Simulation summary

r²SCAN's bands fitted to HSE06's (with spin-orbit coupling) predicts that cubic TiAuIn (F-43m, #216) (temperature: 600, bands: hse06, carriers: electrons, doping: 19) has a bandgap of the input band structure (HSE06 with SOC) of 0.67 eV.

DFT (r2SCAN) gives monoclinic Sr5CaO6 (C2/m, #12) a heat of formation of -3.01 eV per atom.

r²SCAN+U, with HSE06's ε∞ predicts that monoclinic Bi2FeScO6 (Pc, #7) has a maximum longitudinal piezoelectric voltage coefficient of 132.8 mV m/N, a maximum thickness-mode coupling k_t² for longitudinal bulk acoustic waves of 44.2 %, a max. thickness-shear k² of 56.2 % and a maximum piezoelectric energy-harvesting FOM (e31,f)²/(ε_0ε_r) of 45.9 GPa.

DFT (r2SCAN) gives the (105) tetragonal KCu2Te2 surface (I4/mmm, #139) an electron work function of 3.98 eV.